DFT results

When a B atom (bonded to 4 H and B; 2.9 Å above the adsorbate-free surface's top heavy atom) of intact adsorbed B2H6 on bare β-Si3N4(0001) (coverage 0.67 per nm²) is calculated with r2SCAN+rVV10 (remark: the surface is metastable, as it has a lower form; at best metastable, as a reacted form is lower), the shortest bond length B-H is 1.18 Å, the longest bond length B-H is 1.33 Å and the bond length B-B is 1.72 Å.